Calculated properties

two-step (AB) thermal ALD of Ir on single-crystal Ir(100), A = Ir(CH₂CHCH₂)(CO)₃, B = HCOOH, doses: 10 Pa for 2 s then 100 Pa for 10 s, with 5 s purges / a mean-field microkinetic model on optB88-vdW//rev-vdW-DF2 (worse than guessing on published processes) (remark: this model missed its lab check; the precursor already loosens a ligand as it lands; the model has no sink for the precursor's carbon, so any that stays limits growth; unlimited, CVD-like growth from an endless supply of gas, with solid C favoured) / net Ir gain per ALD cycle at a substrate temperature of 200 °C 0.17 atoms/nm² / net Ir gain per ALD cycle at a substrate temperature of 300 °C 19 atoms/nm² / net Ir gain per ALD cycle at a substrate temperature of 400 °C 180 atoms/nm²